DFT results

Co(CO)3* → Co(CO)2* + CO* on Si-terminated CoSi2(111) | RPBE//rev-vdW-DF2 (remark: this method puts whole depositions too far uphill) | reaction energy relative to isolated adsorbed species, without coadsorbate interactions -1.00 eV
reaction AlH2(acac)* → AlH(acac)* + H* on Al/Ir-terminated IrAl(110), acac: acetylacetonate | rev-vdW-DF2 (remark: this method puts whole depositions too far uphill; a bond is so stretched that an adsorbate may be little more than its pieces) | reaction energy relative to isolated adsorbed species, without coadsorbate interactions -0.17 eV